HSE06+SOC predicts that MoAl3 (C2/m, no. 12) has a undoped Seebeck coefficient with scattering by density of states (300 K) of -184 μV/K, a undoped Seebeck coefficient with scattering by density of states (600 K) of -135 μV/K and a undoped Seebeck coefficient with scattering by density of states (900 K) of -109 μV/K.

HSE06+SOC gives electrons as charge carriers in Sr3Hf2TiO9 (P-3m1, no. 164) a highest power factor over relaxation time (with a coefficient of at least 100 microvolt per K, 300 K) of 17 ×10¹⁰ W/(m K² s).

r2SCAN predicts that Zn4P6N12Te (I-43m) (remark: signs depend on the cell's orientation) has an electrons' part of the Pockels coefficient (r41) of -0.64 pm/V.

r²SCAN+rVV10 predicts that MgHgSn2P4 (I-4, no. 82) (T/K = 600) has a lattice thermal conductivity within one 100 nm grain (a) of 1.2 W/(m K), a lattice thermal conductivity within one 100 nm grain (b) of 1.2 W/(m K) and a lattice thermal conductivity within one 100 nm grain (c) of 0.89 W/(m K).

r²SCAN and r²SCAN+rVV10 predicts that SnS (Cmc21, no. 36) (remark: signs depend on the cell's orientation) has an ions' part of the Pockels coefficient (r33) of -11.7 pm/V, an ions' part of the Pockels coefficient (r13) of -9.34 pm/V, an ions' part of the Pockels coefficient (r51) of -7.82 pm/V, an ions' part of the Pockels coefficient (r23) of 6.47 pm/V and an ions' part of the Pockels coefficient (r42) of 2.24 pm/V.

r²SCAN+rVV10 predicts that MgCd2ZnSe4 (I-4, no. 82) has a rms displacement at 298 K (Se, c) of 0.115 Å and a rms displacement at 298 K (Se, perpendicular to c) of 0.115 Å.

r²SCAN+rVV10 predicts that Ag2AlSbTe4 (I-4) (remark: without LO-TO splitting) has a top optical phonon of 292 cm⁻¹.

r2SCAN gives Gd2O2Se (P-3m1) a mean phonon frequency (Gd) of 135 cm-1, a mean phonon frequency (O) of 387 cm-1 and a mean phonon frequency (Se) of 149 cm-1.